First-principles data

Crystal, Case, Functional, Remark, Quadrupole coupling C_Q of ⁶⁷Zn [MHz], Field-gradient asymmetry η
low-density amorphous InGaZnO4 (4.75 g/cm³), "Zn atom (bonded to 4 O at 1.92 to 2.07 Å), pristine structure from quench run 4", r²SCAN, such values missed their lab check; a learned potential made the glass, 33.1, 0.68